We ran HSE06 hybrid DFT on C on O's site next to C on Si's site in alpha-quartz SiO2 in P3221 (charge +1, spin 1/2, about C1 symmetry, nucleus: O with 1 C at 1.33 Å and 1 Si at 1.67 Å, 1.33 Å from the atom with the most spin) and found that its PAW-sphere p spin population of the atom is 0.129 electrons.

We ran HSE06 hybrid DFT on a complex of substitutional In on the Zn site and a vacancy on the Zn sublattice in wurtzite ZnO in P63mc (charge 0, spin 1/2, about C1 symmetry, nucleus: O with 4 Zn at 1.96 to 1.99 Å, 3.01 Å from the atom with the most spin) and found that its PAW-sphere p spin population of the atom is 0.028 electrons.